## tetragonal (P42/nmc) HfO2 with Y on 6.25% of the cation sites, Ce on 3.12% of the cation sites and compensating vacancies on 1.56% of the O sites, stress-free, one quasi-random Hf29Y2CeO63 cell
r2SCAN+rVV10 results
remark: the tetragonal cell is distorted, and is tetragonal only on average
density: 10.084 g/cm³
effective polar phonon frequency: 214 cm-1

## polar orthorhombic Hf0.5Zr0.5O2 (S.G. 29, Pca21), 3.12% O site vacancies, uncompensated, (001) thin film under -2% biaxial strain, one quasirandom Hf16Zr16O62 supercell
r2SCAN+rVV10 results
density: 8.477 g/cm³
effective polar phonon frequency: 332 cm-1